HfZr2TiO8 in I-4, V substituting for Ti, 1 in 4 / r²SCAN / lattice constant a 5.025 Å / lattice constant c 10.45 Å / mean distance from the doped site to its 4 nearest neighbours 1.826 Å / change in volume per atom -0.011 %
GaAl5N3P3 in P1 / GGA-PBEsol / lattice constant a 3.478 Å / lattice constant b 6.512 Å / lattice constant c 8.506 Å / density 3.174 g/cm³ / mean distance to the nearest neighbour 2.056 Å / mean distance from Ga to its 4 nearest neighbours 2.151 Å